Computed values

r²SCAN gives InAlPSb (P21/m) (+2% biaxial strain in the (001) plane) a lattice parameter a of 3.886 Å, a lattice parameter b of 5.070 Å, a cell length c of 9.642 Å, a ρ_calc of 5.194 g/cm3, an average nearest-neighbor distance of 2.572 Å and a shortest Al–neighbor distance in the first coordination shell of 2.392 Å.